First-principles data

substitutional H on an O site in amorphous indium titanium oxide (In/Ti = 5/1), site mean by DFT-r2SCAN (remark: a learned potential made the glass; not checked against measurements) -> reaction energy per H for filling the vacancy from H2 gas (negative = favorable), charge state 0 when empty and +1 when filled, Fermi level at the CBM -0.60 eV, reaction energy per H for filling the vacancy from H2 gas (negative = favorable), charge state +2 when empty and +1 when filled, Fermi level at the CBM -0.21 eV
V_O filled by two H in amorphous Ga-Zn-O, Ga:Zn = 1:5, site mean by HSE06 (relaxed in HSE06) (remark: a learned potential made the glass; not checked against measurements) -> reaction energy per H for filling the vacancy from H2 gas (negative = favorable), charge state 0 when empty and 0 when filled, Fermi level at the CBM -0.10 eV, reaction energy per H for filling the vacancy from H2 gas (negative = favorable), charge state +2 when empty and 0 when filled, Fermi level at the CBM -0.55 eV
substitutional H on an O site in amorphous indium magnesium oxide (In/Mg = 5/1), site mean by HISS (remark: a learned potential made the glass; not checked against measurements) -> reaction energy per H for filling the vacancy from H2 gas (negative = favorable), charge state 0 when empty and +1 when filled, Fermi level at the CBM -0.53 eV, reaction energy per H for filling the vacancy from H2 gas (negative = favorable), charge state +2 when empty and +1 when filled, Fermi level at the CBM -0.38 eV